Calculated properties

With MACE-MPA-0 (machine-learned potential), we obtain for IrPtSi2 (P21/c) (2 + 2 superlattice) an average volume per atom of 14.9 Å^3/atom.
With PET-MAD-S 1.6 (machine-learned potential), we obtain for tetragonal BaGa$_3$Ge (I4mm, #107) an average volume per atom of 22.5 Å^3/atom.